Simulation summary

compound, system, method, remark, result
surface reaction SiHF₂_ads → SiHF_ads + F_ads on single-crystal Rh(111), -, RPBE//rev-vdW-DF2, -, forward activation barrier from the adsorbed reactant 1.37 eV
clean Cu(111) compared with amorphous HfO₂ with an OH density of 6.7 nm⁻², "initial uptake of HfCl4 after the inhibitor pyridine (100 Pa; a layer with a one-molecule gap in each cell wherever it stays), p_precursor = 10 Pa", transition-state theory on r2SCAN+rVV10 (no better than guessing on published processes), "this method missed its lab check on sticking probabilities; first steps on ideal surfaces, not a film's selectivity; one patch of a glass that a learned potential made; the limits are for a further step that takes 1 s or no time; this approach missed its lab check on selectivity; uptake on Cu(111) is rough; uptake on HfO2 may be too high", "lower bound on log10(r_uptake on Cu(111) / r_uptake on HfO₂) at 150 °C -7.9; lower bound on log10(r_uptake on Cu(111) / r_uptake on HfO₂) at 250 °C -9.4; lower bound on log10(r_uptake on Cu(111) / r_uptake on HfO₂) at 350 °C -7.2; upper bound on log10 of the uptake-rate ratio, Cu(111) to HfO₂, at 150 °C 0.0; upper bound on log10 of the uptake-rate ratio, Cu(111) to HfO₂, at 250 °C 0.0; upper bound on log10 of the uptake-rate ratio, Cu(111) to HfO₂, at 350 °C 0.0"
SiH₄ on α-cristobalite SiO₂(101) with 4.9 single silanols per nm², "non-dissociative adsorption, θ = 0.61 nm⁻²", r2SCAN+rVV10, -, shortest nonbonded Si···O distance between adsorbate Si and surface O 3.35 angstrom; largest Δd(Si-H) on adsorption 0.002 angstrom
the gas-phase dissociative electron attachment e⁻ + InF3(PMe3) → InF3⁻ + PMe3, -, ωB97M-V//ωB97X-D3(BJ), not checked against measurements, 0 K thermochemical threshold energy -0.86 eV
layer of NH adsorbed on the silicon-terminated (101̄1) face of hexagonal-phase MoSi₂, periodic surface cell of 1.07 square nanometres, RPBE//rev-vdW-DF2, not checked against measurements; the surface itself rearranges, "E_f per adsorbate at 13.1 nm⁻² (average, referenced to NH₃(g) and H₂(g)) 0.06 eV; E_f per adsorbate at 15.9 nm⁻² (average, referenced to NH₃(g) and H₂(g)) 0.15 eV"
"AlN(0001), with three F for every four top Al atoms", "C atom (in C2H6Al; bonded to 3 H and Al, and to Al of the surface) of reacted AlMe2Cl (split into C2H6Al (on Al and F) and Cl (on Al)), coverage 1.00 per nm²", r2SCAN ΔSCF on r2SCAN+rVV10 geometries, not checked against measurements; the slab has an unscreened polarization field; other products may be lower, C 1s binding energy shift relative to C bonded to 3 H and Al in gas-phase AlMe2Cl 0.49 eV; initial-state part of the C 1s shift (relative to C bonded to 3 H and Al in gaseous AlMe2Cl) 1.88 eV; final-state (screening) part of the C 1s shift (relative to C bonded to 3 H and Al in gaseous AlMe2Cl) -1.39 eV
SiH₄ on hydroxylated monoclinic ZrO₂(1̄11) with 4.5 bridging OH per nm², "non-dissociative adsorption, θ = 0.75 nm⁻²", r2SCAN+rVV10, not checked against measurements; a bond of the surface opens, adsorption energy E_ads (negative = exothermic) -0.84 eV
the reaction cyclo[C(CHCH)CHCHCHCHCH]* → cyclo[C(CHCH)CCHCHCHCH]* + H* on Mo(321), -, RPBE//rev-vdW-DF2, not checked against measurements, "reaction energy E_rxn, non-interacting separate adsorbates 0.13 eV"
bare Cu2O(111), "ordered monolayer of the amine C10H6F17N (R-NH2 → RNH2*, R = 1H,1H,2H,2H-perfluorodecyl), 3.23 molecules per nm², 1 per cell", optB88-vdW on rev-vdW-DF2 geometries, not checked against measurements; a non-stoichiometric surface may be more stable; includes a rearrangement of the surface, energy of reaction per attached molecule starting from the unfunctionalised substrate and the gas (negative if downhill) -2.86 eV
gas-phase reaction VCl3(NiPr2) → VCl3 + NiPr2, -, ωB97M(2)//PBE0-D3(BJ), not checked against measurements, bond strength as the dissociation enthalpy at T = 298 K 306.7 kJ mol⁻¹
gaseous MoF(OH), name: fluoro(hydroxo)molybdenum, binary-encounter-Bethe (BEB) theory on Hartree-Fock orbitals with an ωB97M-V threshold, not checked against measurements; Hartree-Fock's electronic state may differ from DFT's, ionization rate constant Kiz for Maxwellian electrons at Te = 2 eV 2.5e-16 m³/s; ionization rate constant Kiz for Maxwellian electrons at Te = 3 eV 1.7e-15 m³/s; ionization rate constant Kiz for Maxwellian electrons at Te = 5 eV 9.7e-15 m³/s; ionization rate constant Kiz for Maxwellian electrons at Te = 10 eV 4.8e-14 m³/s
an O vacancy in amorphous InGaZnO4 (cooled at 270 K/ps), 168-atom sample no. 3, HISS + transition-state theory with r2SCAN prefactors, a learned potential made the glass; not checked against measurements; corrected for the glass's own relaxation, "activation energy for defect diffusion (charge +2, 100–400 °C) 1.41 eV; log10 of the diffusion pre-exponential factor D0 in cm²/s, charge state +2, 100 to 400 °C -0.8"